Computed values

massicot (PbO); LDA (remark: doubtful: it includes the strain energy of another functional's geometry); ΔH_f: -1.33 eV per atom [experiment: formation enthalpy = -218 kJ/mol (298 K, yellow form)]
Ru2SrBaO6 [Imm2], N dopant on an O site (site 2 of 3), 16.7% N-doped; PBE; density of states N(E) averaged over approximately E_F ± 0.4 eV: 0.398 states/eV per atom; spin polarization around the Fermi energy: -3.53 %; net spin magnetisation per cell: 0.217 Bohr magnetons
δ-GaSe [P63mc], sheet, 3 layers; r2SCAN+D3(BJ); IP: 5.55 eV [experiment: GaSe (phase not stated): ionisation energy = 5.4 eV]
AlGaN2 [Pmn21], (100) surface plane, film thickness 7.9 Å; PBE+D3(BJ); calculated min. direct gap: 2.295 eV
Al2Ga2Sc3LuO12 [R3]; r2SCAN (remark: doubtful: the cell and its end members may not have kept one structure); mixing energy relative to Lu2GaAlO6 and Sc2GaAlO6 in the R3 structure: 4.464 meV atom⁻¹
PtSeTe [P3m1], (11-20) surface, 9.8 Å film; PBE (remark: doubtful: it includes the strain energy of another functional's geometry); surface energy per unit area: 0.79 J/m^2
Mo; PBE; density of states N(E) averaged over approximately E_F ± 0.2 eV: 0.637 states/eV per atom; average Fermi velocity: 7.691 10⁵ m/s
HfN [P63/mmc]; PBE (remark: doubtful: it includes the strain energy of another functional's geometry); ΔH_f: -1.85 eV per atom [experiment: HfN (B1, Fm-3m): formation enthalpy = -88.2 kcal/mol (298 K)]
AlTa [P4/mmm], neutral vacant Ta site, calculated in a cell of 32 atoms; PBE; mean radial shift ⟨Δr⟩ of the defect's first neighbours (negative if inward): -0.029 Å; greatest distance moved by any host atom: 0.036 Å
Cu5Ni [C2/m], (100) surface plane, film thickness 6.1 Å; PBE; density of states N(E) averaged over approximately E_F ± 0.2 eV: 0.483 states/eV per atom
WGeSi [I4mm], Ta dopant on a W site, 11.1% Ta-doped; PBEsol; lattice parameter along the a axis: 3.259 Å; cell length c: 8.029 Å; average bond length at the dopant site (10 nearest neighbors): 2.673 Å; atomic volume change ΔΩ/Ω_0: 0.743 %
TiSiC2 [P3m1], (11-20) surface plane, film thickness 8.1 Å; HSEsol; calculated min. direct gap: 1.877 eV